DFT results

* orthorhombic Mn2RuGe (Ama2): PET-OMat-S (machine-learned potential) (remark: without LO-TO splitting) maximum zone-center phonon frequency (no LO-TO splitting) 282 cm^-1
* orthorhombic Fe2CoPd (Cmcm): EAM (force field) (remark: without LO-TO splitting) maximum zone-center phonon frequency (no LO-TO splitting) 301 cm^-1
* monoclinic PtNiAl2 (P21): PET-OMat-S (machine-learned potential) (remark: without LO-TO splitting) maximum zone-center phonon frequency (no LO-TO splitting) 375 cm^-1
* rhombohedral InAlSe3 (R3c): PET-OMat-S+D3(BJ) (machine-learned potential) (remark: without LO-TO splitting) maximum zone-center phonon frequency (no LO-TO splitting) 292 cm^-1